Q: What does r²SCAN give for Si: the Si(001) surface with 1 B, 1 P, 1 Si and 1 H added, structure 27b9e0?
A: The E − E_start is -2.78 eV.